According to r2SCAN meta-GGA, a (110) slab of Ag2CdGeSe2Te2 [Fmm2] (15.3 Å thick film) has an E_vac − E_VBM of 5.4 eV.

At the rigid-ion Morse (force field) level, SrCaGe4O10 [P1] (remark: doubtful) shows an average volume per atom of 12 Å3/atom.